First-principles data

With DFT (PBEsol), we obtain for the (001) surface of LiScO2 (P41212) (6.6 Å film) a surface energy of 1.26 J/m².

With DFT (PBEsol), we obtain for the RuNiAl2 (110) surface (P4/mmm, tetragonal) (6.3 Å slab) a surface energy of 2.17 J/m².

Calculations on the (111) surface of LuIn3 (Pm-3m) (5.2 Å film) with BLYP (remark: doubtful: it includes the strain energy of another functional's geometry) yield a surface energy of 0.40 J/m².

With PET-OMat-S (machine-learned potential), we obtain for the (11-20) surface of CSi2 (P3m1) (6.4 Å film) a surface energy of 1.31 J/m².

Calculations on the RhCo (10-10) surface (R-3m, rhombohedral) (4.6 Å slab) with PET-OMat-S (machine-learned potential) yield a surface energy of 2.21 J/m².

With DFT (PBEsol), we obtain for the (001) surface of LiSbS2 (C2/c) (5.5 Å film) (remark: doubtful) a surface energy of 0.24 J/m².

With DFT (r2SCAN), we obtain for the (001) surface of TaAg (P4/nmm) (12.1 Å film) a surface energy of 4.11 J/m².

With DFT (PBEsol), we obtain for the (001) surface of MgHfTiO5 (C2/m) (10.1 Å film) a surface energy of 1.83 J/m².

With DFT (PBE), we obtain for the (0001) surface of α-quartz GeO2 (P3221) (19.0 Å film) (remark: doubtful: it includes the strain energy of another functional's geometry) a surface energy of 0.70 J/m².

With DFT (r2SCAN), we obtain for the Pb4SSeTe2 (010) surface (C2/m, monoclinic) (11.0 Å slab) (remark: doubtful: it includes the strain energy of another functional's geometry) a surface energy of 0.44 J/m².

With DFT (PBE), we obtain for the (100) surface of CdMnS2 (Pmn21) (8.2 Å film) a surface energy of 0.37 J/m².

With DFT (PBEsol), we obtain for the (110) surface of HfTiGe2Si2 (F222) (6.5 Å film) (remark: doubtful: it includes the strain energy of another functional's geometry) a surface energy of 1.78 J/m².

Calculations on the Tl2CO (11-20) surface (P3m1, trigonal) (7.7 Å slab) with MACE-MPA-0 (machine-learned potential) yield a surface energy of 0.53 J/m².

Calculations on the FeSb2 (001) surface (Pnnm, orthorhombic) (4.7 Å slab) with MACE-MPA-0 (machine-learned potential) yield a surface energy of 0.88 J/m².

Calculations on the In2Ga3P5 (100) surface (Imm2, orthorhombic) (4.0 Å slab) with WC (remark: doubtful: it includes the strain energy of another functional's geometry) yield a surface energy of 0.66 J/m².

Calculations on the Fe3PtNi2 (100) surface (Cmmm, orthorhombic) (3.7 Å slab) with EAM (force field) yield a surface energy of 2.17 J/m².